formula & space group & case & method & remark & result \\
\hline
Y3Cu4Zn2 (010) surface & C2/m, no. 12 & 6.4 Å thick & DFT-PBEsol & - & calculated VBM–CBM gap 0.00 eV \\
TaNb2WC4 (11-20) surface & R3m, no. 160 & 6.3 Å thick & rev-vdW-DF2 & - & density of electronic states g(E) within roughly 0.2 eV on either side of the Fermi level 0.502 states/eV per atom \\
Hf4Al3 & P6/mmm & Y substituting for Hf (14-fold site), under +3% of biaxial strain in the (0001) plane, 25% Y & WC & - & density of electronic states g(E) within roughly 0.4 eV on either side of the Fermi level 0.665 states/eV per atom \\
LaRhPF & P4/nmm & neutral La-on-Rh antisite, 32-atom cell & optB88-vdW & - & density of electronic states g(E) within roughly 0.4 eV on either side of the Fermi level 0.442 states/eV per atom \\
Rh4Zn3Sb (100) surface & I4/mmm, no. 139 & 8.6 Å thick & r2SCAN+D3(BJ) & - & electron work function 4.67 eV \\
Zn5S2Te3 & I-4m2, no. 119 & - & r2SCAN+rVV10 & - & calculated lowest direct band-gap energy E_dir 1.683 eV \\
HgCrF6 & R-3, no. 148 & neutral Ar interstitial (Ar_i), 32-atom supercell & DFT-r2SCAN & - & cell spin magnetic moment 8 μB; maximum atom-resolved spin moment 1.702 μB \\
cubic inverse perovskite Ca3SiO & - & - & r2SCAN+D3(BJ)-ATM & - & calculated energy separation between the highest filled and lowest empty states 0.154 eV \\
ZrPtGa2 (001) surface & Pnma, no. 62 & 19.7 Å thick & r2SCAN+SOC & doubtful: it includes the strain energy of another functional's geometry & surface energy γ 1.91 J/m2 \\
Ga2AlSb3 & Cmc21 & - & DFT-HSE06 & - & volume per atom 29.1 Å^3/atom \\
Ge11Si & P31m, no. 157 & neutral Li interstitial (Li_i), 72-atom supercell & DFT-r2SCAN & - & maximum host-atom displacement Δr_max 0.064 Å \\
ScNi5Al4 & P4/mmm & (110) surface, 8.2 Å film & DFT-HSE06 & - & electron work function 4.35 eV \\